Simulation summary

low-density a-InGaZnO₄ (ρ = 5.53 g/cm³), O atom (bonded to 1 In, 1 Ga and 1 Zn; 3.34 Å from the defect) at interstitial H (charge -1; as H on metal; nearest metals In at 1.8 Å, In at 2.1 Å, Zn at 2.9 Å, In at 3.4 Å and In at 3.5 Å) / LAK on r²SCAN geometries (remark: such values missed their lab check; a learned potential made the glass; usually not the lowest form at this charge) / ¹⁷O quadrupolar coupling constant C_Q: 4.78 MHz